Simulation summary

formula & space group & functional & remark & mixing energy relative to MgCd3O4 and MgZn3O4 in the Pmmm structure [meV/atom] \\
\hline
MgZnCd2O4 & Pmmm, no. 47 & PBEsol & doubtful: the cell and its end members may not have kept one structure & 85.14 \\